First-principles data

C14H16O3S [P-1] was studied in r2SCAN+rVV10 shifted to the HSE06 gap, where its long-wavelength limit of the optical refractive index n∞ equals 1.73, its optical permittivity ε_opt equals 3.00, its 589 nm refractive index equals 1.77, its long-wavelength birefringence equals 0.276, its optical anisotropy Δn (589 nm) equals 0.322 and its Vd equals 24.
NaU3O5S3 [P-62m] was studied in r2SCAN shifted to the HSE06 gap, where its long-wavelength limit of the optical refractive index n∞ equals 2.66, its optical permittivity ε_opt equals 7.07, its 589 nm refractive index equals 3.52, its long-wavelength birefringence equals 0.552, its optical anisotropy Δn (589 nm) equals 1.618 and its energy at which direct absorption first reaches 1 per micrometre equals 2.04 eV.
Within r2SCAN+rVV10 shifted to the HSE06 gap, NbIrSe4 [Pmn2_1] is found to have a long-wavelength limit of the optical refractive index n∞ of 4.16, an optical permittivity ε_opt of 17.3, a 589 nm refractive index of 4.04, a long-wavelength birefringence of 1.604, an optical anisotropy Δn (589 nm) of 0.896 and an energy at which direct absorption first reaches 1 per micrometre of 0.58 eV.
K3Ho2ScO6 [C2/m] was studied in r2SCAN shifted to the HSE06 gap, where its long-wavelength limit of the optical refractive index n∞ equals 1.82, its optical permittivity ε_opt equals 3.30, its 589 nm refractive index equals 1.85, its long-wavelength birefringence equals 0.073, its optical anisotropy Δn (589 nm) equals 0.079 and its Vd equals 42.
Within r2SCAN+rVV10 shifted to the HSE06 gap, LiVCl2F4 [I4/mmm] is found to have a long-wavelength limit of the optical refractive index n∞ of 2.05, an optical permittivity ε_opt of 4.20, a 589 nm refractive index of 2.54, a long-wavelength birefringence of 0.698, an optical anisotropy Δn (589 nm) of 1.508 and an energy at which direct absorption first reaches 1 per micrometre of 2.29 eV.
Within r2SCAN shifted to the HSE06 gap, Li2PbUSe4 [P2/m] is found to have a long-wavelength limit of the optical refractive index n∞ of 2.67, an optical permittivity ε_opt of 7.11, a 589 nm refractive index of 2.95, a long-wavelength birefringence of 0.192, an optical anisotropy Δn (589 nm) of 0.451 and an energy at which direct absorption first reaches 1 per micrometre of 1.96 eV.
Within r2SCAN+rVV10 shifted to the HSE06 gap, CuZn2SbSe4 [I-42m] is found to have a long-wavelength limit of the optical refractive index n∞ of 3.16, an optical permittivity ε_opt of 9.96, a 589 nm refractive index of 3.28, a long-wavelength birefringence of 0.195, an optical anisotropy Δn (589 nm) of 0.167 and an energy at which direct absorption first reaches 1 per micrometre of 1.69 eV.
Within r2SCAN+rVV10 shifted to the HSE06 gap, BaAgP [P6_3/mmc] is found to have a long-wavelength limit of the optical refractive index n∞ of 3.20, an optical permittivity ε_opt of 10.2, a 589 nm refractive index of 4.07, a long-wavelength birefringence of 0.505, an optical anisotropy Δn (589 nm) of 0.897 and an energy at which direct absorption first reaches 1 per micrometre of 1.22 eV.